Computed values

Calculations on CaTa6C3S6 in C2/m with DFT-HSE06 yield a theoretical fundamental gap including spin–orbit effects of 0.00 eV.
Calculations on Bi1 Ru1 Y3 in P21/m, #11 with r2SCAN+rVV10 yield a theoretical fundamental gap including spin–orbit effects of 0.00 eV.
With DFT-HSE06, we obtain for Au2 Pd8 Se1 in Imm2, #44 a theoretical fundamental gap including spin–orbit effects of 0.00 eV.
With DFT-HSE06, we obtain for In1 Te3 W3 in P63/m, #176 a theoretical fundamental gap including spin–orbit effects of 0.00 eV.
With DFT-HSE06, we obtain for O20 Sn1 Ti9 in C2/m, #12 a theoretical fundamental gap including spin–orbit effects of 3.44 eV.
With DFT-r2SCAN, we obtain for Ga2 Pt3 Rh1 in Pmc21, #26 a theoretical fundamental gap including spin–orbit effects of 0.00 eV.
Calculations on Sr2Pd4AlSn3 in P-4m2 with DFT-r2SCAN yield a theoretical fundamental gap including spin–orbit effects of 0.00 eV.
Calculations on B1 Ir3 Mg3 Zn2 in P-62m, #189 with DFT-r2SCAN yield a theoretical fundamental gap including spin–orbit effects of 0.00 eV.
With DFT-r2SCAN, we obtain for Ag1 In2 Sn1 in P4/mmm, #123 a theoretical fundamental gap including spin–orbit effects of 0.00 eV.
Calculations on Ag2 F8 Sr1 Tl1 in P2/m, #10 with DFT-r2SCAN yield a theoretical fundamental gap including spin–orbit effects of 0.00 eV.
Calculations on GdPdPtIn in P63mc with DFT-r2SCAN yield a theoretical fundamental gap including spin–orbit effects of 0.00 eV.
With DFT-r2SCAN, we obtain for Ca2 Cu2 In1 Pt5 in P4/mbm, #127 a theoretical fundamental gap including spin–orbit effects of 0.00 eV.
Calculations on NiIr2 in Cmcm with DFT-r2SCAN yield a theoretical fundamental gap including spin–orbit effects of 0.00 eV.
With r2SCAN+rVV10, we obtain for Ba5 I5 Tl1 in C2/m, #12 a theoretical fundamental gap including spin–orbit effects of 0.00 eV.
With DFT-r2SCAN, we obtain for LaPt2 in Cmcm a theoretical fundamental gap including spin–orbit effects of 0.00 eV. Experiment gives LaPt2 (Fd-3m) a band gap of 0 eV (a metal, no gap).
With DFT-r2SCAN, we obtain for Nb1 Ta1 W14 in Cmmm, #65 a theoretical fundamental gap including spin–orbit effects of 0.00 eV.
Calculations on Sr3Rh4Sb4 in Immm with DFT-r2SCAN yield a theoretical fundamental gap including spin–orbit effects of 0.00 eV.
Calculations on Ag1 Hf4 Zn1 in P4/mmm, #123 with DFT-r2SCAN yield a theoretical fundamental gap including spin–orbit effects of 0.00 eV.
Calculations on Ac2 I2 S1 in R-3m, #166 with r2SCAN+rVV10 yield a theoretical fundamental gap including spin–orbit effects of 0.00 eV.
With r2SCAN+rVV10, we obtain for Ni1 P1 Te1 in Pbcn, #60 a theoretical fundamental gap including spin–orbit effects of 0.00 eV.
With DFT-r2SCAN, we obtain for Ir2 La2 Si1 in C2/c, #15 a theoretical fundamental gap including spin–orbit effects of 0.00 eV.
With r2SCAN+U, we obtain for Ag2 Cl9 Cs3 Pu1 in P-3m1, #164 a theoretical fundamental gap including spin–orbit effects of 0.00 eV.
Calculations on Ca2 Ga4 Ir5 in Fmmm, #69 with DFT-r2SCAN yield a theoretical fundamental gap including spin–orbit effects of 0.00 eV.
With r2SCAN+rVV10, we obtain for CeSb in Fm-3m a theoretical fundamental gap including spin–orbit effects of 0.00 eV. Measurements on CeSb (Fm-3m) find a band gap of 0 eV (a metal, no gap).